Q: What does r2SCAN ΔSCF on r2SCAN+rVV10 geometries give for a P atom (bonded to 3 O of the surface) of reacted PCl3 (split into P (on O) and 3 × Cl (on Al)) on bare α-Al2O3(0001) (coverage 0.73 per nm²) (remark: its lab check passed, but had no case like this; other products may be lower)?
A: The core-level P 2p3/2 binding energy (from the vacuum level of the adsorbate-free surface, calibrated to one measured line) is 138.27 eV.